compound & symmetry & case & method & remark & result \\
\hline
tetragonal Fe$_{2}$Co$_{5}$Ni & P4/mmm & - & PET-OMat-S (machine-learned potential) & - & incompressibility 165 GPa \\
orthorhombic LaHfNO$_{2}$ & Pmma & - & r²SCAN & - & a-axis lattice constant 5.924 Å; b-axis length 3.973 Å; c lattice constant 5.948 Å; density 8.621 g/cm3; nearest-neighbor distance averaged over all atoms 2.149 Å; shortest O–X distance (X in the first shell) 2.034 Å \\
tetragonal ordered SnZr$_{0.5}$Ti$_{0.5}$O$_{3}$ & P4mm & - & r²SCAN & doubtful: it includes the strain energy of another functional's geometry & formation enthalpy -2.57 eV atom⁻¹ \\
Ge3Si & P-4m2 & - & r²SCAN & - & average volume per atom 22.1 Å³ per atom \\
rhombohedral ordered Ga$_{0.75}$Al$_{0.25}$As$_{0.25}$Sb$_{0.75}$ & R3m & - & GGA-PBEsol & - & elastic tensor component C$_{44}$ 29.07 GPa; ν$_{VRH}$ 0.255; empirically estimated Vickers hardness 4.984 GPa; polycrystalline longitudinal sound velocity 4.401 km s⁻¹; speed of sound (shear waves, polycrystal) 2.525 km s⁻¹; Debye temperature from elastic wave velocities 277.9 K \\
orthorhombic ordered Si$_{0.125}$Ge$_{0.875}$ & Amm2 & sheared by +3.6% between the [100] and [010] axes & LDA & - & theoretical bandgap energy 0.15 eV \\
orthorhombic LuNbO$_{4}$ & Cmmm & - & RPBE & doubtful & reciprocal of the direction-averaged inverse hole effective mass 3.782 m_0 \\
InGaAlP3 & Imm2 & - & GGA-PBE & - & lowest optical-branch frequency at the BZ center (negative for an imaginary mode) 85.72 cm^-1 \\
wurtzite-derived Zn$_{3}$WN$_{4}$ & - & -1.2% isotropic strain within the (100) plane & GGA-PBEsol & - & maximum distance from W to its first-shell neighbors 1.883 Å; strain perpendicular to the (100) plane 1.158 % \\
delafossite CuInO2 & R-3m & +2.25% biaxial strain in the (11-20) plane & r²SCAN & - & lowest optical-branch frequency at the BZ center (negative for an imaginary mode) 125.7 cm^-1 \\
B5P3Sb2 & R3m & - & r²SCAN & - & reciprocal of the direction-averaged inverse hole effective mass 0.260 m_0 \\
GeSb2S4 & I-4m2 & - & HSE & - & theoretical bandgap energy 0.00 eV \\
trigonal Si$_{7}$C & P3m1 & ε_[11$\bar{2}$0] = -1.6%, uniaxial & Tersoff (force field) & - & strain energy 1.730 meV per atom; uniaxial stress (tension positive) -1.968 GPa \\
trigonal CaCd$_{2}$As$_{2}$ & P$\bar{3}$m1 & +1.5% isotropic strain within the (0001) plane & GGA-PBE & without LO-TO splitting & highest optical phonon frequency at Γ 174 cm^-1 \\
tetragonal RbZn$_{4}$As$_{3}$ & P4/mmm & ε_[110] = +0.8%, uniaxial & GGA-PBEsol & - & average lateral strain -0.295 % \\
cubic ordered LaSb$_{0.25}$P$_{0.75}$ & Pm$\bar{3}$m & - & HSEsol & doubtful: the step to a band edge, which was taken from another method's bands, may not hold here & theoretical bandgap energy 0.00 eV \\
trigonal GaAl$_{2}$N$_{2}$Sb & P3m1 & - & LDA & doubtful & average DOS within approximately ±0.2 eV of the Fermi level 0.186 states/eV per atom \\
YSb & P63/mmc & - & GGA-PBEsol & - & average DOS within approximately ±0.2 eV of the Fermi level 0.207 states/eV per atom; average Fermi velocity 5.218 10⁵ m/s; isotropic shear modulus μ (Hill approximation) 36.72 GPa; Young's modulus (Voigt–Reuss–Hill average) 92.38 GPa; E − E$_{rocksalt}$ 82.18 meV per atom; ν$_{VRH}$ 0.258 \\
monoclinic YSc$_{2}$AlN$_{4}$ & C2/m & - & LDA & - & average volume per atom 11.1 Å³ per atom \\
trigonal ordered GaTe$_{0.25}$Se$_{0.5}$S$_{0.25}$ & P3m1 & +1% [11$\bar{2}$0] uniaxial strain, lateral dimensions fixed & PBE0@PBE & - & theoretical smallest valence-to-conduction band gap at the same k-point 1.633 eV \\
orthorhombic HfTiN & Cmmm & -2% isotropic strain within the (010) plane & GGA-PBE & - & maximum distance from N to its first-shell neighbors 2.222 Å; strain perpendicular to the (010) plane 1.135 % \\
rhombohedral ordered InP$_{0.5}$Sb$_{0.5}$ & R3m & +1.5% [0001] uniaxial strain, lateral dimensions fixed & r²SCAN & - & theoretical bandgap energy 0.00 eV \\
monoclinic ordered Hf$_{0.5}$Zr$_{0.25}$Ti$_{0.25}$O$_{2}$ & P2/m & - & SevenNet-0+D3(BJ) (machine-learned potential) & - & average volume per atom 12.2 Å³ per atom \\
epsilon-InSe & P$\bar{6}$m2 & - & optB88-vdW & - & average volume per atom 30.3 Å³ per atom \\